Calculated properties

| Crystal | Case | Functional | Remark | Solute energy at the most stable free-surface site on either side of the fracture, relative to substitutional solution in bulk Ir (negative = segregates) [eV] |
|---|---|---|---|---|
| Th at the Σ7 (321)[-111] symmetric tilt grain boundary in fcc Ir | one solute atom per 0.83 nm² | r2SCAN meta-GGA | not checked against measurements | -5.44 |